Simulation summary

rev-vdW-DF2 predicts that the CH2CCHC(CH2)OH–NiSi(010) adsorption system (nickel/silicon surface termination, Miller indices in the b < a < c setting) has a closest C(ads)–Si(surf) contact of 1.93 Å, a d_max(C-C) within the adsorbate of 1.47 Å and a C–O bond length in the adsorbate of 1.35 Å.
rev-vdW-DF2 predicts that cyclo[CCHCHCHCHCH] adsorbed on Ru/Si-terminated CsCl-type RuSi(110) precovered with 14.4 Si per nm² (surface cell area 0.97 nm²) (remark: the surface itself rearranges) has a closest C(ads)–Si(surf) contact of 1.88 Å and a d_max(C-C) within the adsorbate of 1.41 Å.